First-principles data

Task: estimate the RPBE+D3 result for a neutral Si interstitial in SrAg2Si2 in I4/mmm (25-atom cell, from the pure elements) (remark: doubtful: it includes the strain energy of another functional's geometry).
Answer: formation energy 2.85 eV

Q: What does DFT (PBE) give for neutral O at an interstitial site (O_i) in In2Sc3N5 in C2/m, #12 (relative to the pure elements, supercell of 30 atoms) (remark: doubtful: it includes the strain energy of another functional's geometry)?
A: The formation energy is 1.23 eV.

Task: estimate the DFT (PBEsol) result for a neutral Mo antisite on the Ti site (Mo_Ti) (site 3 of 3) in MoTi3Si4 in Pmmm, #47 (-1.5% biaxial strain in the (010) plane of the ordered structure, 32-atom supercell, referenced to the pure elements).
Answer: formation energy 1.26 eV

Task: estimate the AM05 result for a neutral O interstitial in monoclinic HfO2 in P21/c (24-atom cell, O-rich) (remark: doubtful: it includes the strain energy of another functional's geometry).
Answer: formation energy 1.55 eV

Task: estimate the DFT (r2SCAN) result for a neutral Mg antisite on the Cd site (Mg_Cd) in ZnCdMg2O4 in Cm, #8 (relative to the pure elements, supercell of 32 atoms) (remark: doubtful).
Answer: formation energy -3.52 eV

Task: estimate the DFT (PBEsol) result for a neutral Cu self-interstitial (Cu_i) in chalcopyrite GaCuS2 (relative to the pure elements, supercell of 32 atoms).
Answer: formation energy 2.37 eV

Q: What does MACE-MPA-0 (machine-learned potential) give for a neutral missing N atom (v_N) in ZrN in P63/mmc, #194 (36-atom cell, N-rich growth conditions)?
A: The formation energy is 2.99 eV.

Task: estimate the DFT (LDA) result for a neutral S self-interstitial (S_i) in Zn2STe in R3m, #160 (relative to the pure elements, supercell of 28 atoms) (remark: doubtful: it includes the strain energy of another functional's geometry).
Answer: formation energy 0.30 eV